Crystal & Space group & Method & Crystallographic density D_x [g/cm^3] \\
\hline
AgBiOBr₂ & P2₁/m & GGA-PBEsol & 7.57 \\